delta-MoC by GGA-PBEsol => elastic tensor component C44 125.9 GPa, VRH Poisson's ratio 0.294, polycrystalline P-wave velocity 8.192 km/s, transverse wave speed cT in a polycrystalline solid 4.426 km/s, Debye temperature from elastic constants 679.5 K; vs experimental value: MoC (hexagonal): Poisson's ratio 0.204; MoC (phase not stated): Debye temperature 620 K